adsorbate-free Rh(111), surface Rh atom (bonded to H and 9 Rh, and to Si of the adsorbate; 0.1 Å above the adsorbate-free surface's top heavy atom; one of 3 alike) beside reacted SiH3(NEt2) (split into C4H10NSi (on Rh) and 3 × H (on Rh)), coverage 1.01 × 10¹⁴ cm⁻² by RPBE ΔSCF on r2SCAN+rVV10 geometries (remark: its lab check passed, but had no case like this; other products may be lower) => Rh 3d5/2 core-level binding energy relative to EF (calibrated against one experimental peak) 307.01 eV, Rh 3d5/2 core-level shift with respect to the substrate line -0.21 eV